Computed values

- rhombohedral CsLaTe2 in R-3m, (11-20) slab, 9.4 Å film: HSE06 hybrid DFT electron affinity 2.30 eV